r²SCAN gives tetragonal Fe$_2$PtAu [P4/mmm] a DOS at the Fermi level of 0.65 per eV per atom.

r²SCAN gives tetragonal Cu$_3$Ga$_4$Se$_8$ [P-4] a DOS at the Fermi level of 0.46 per eV per atom.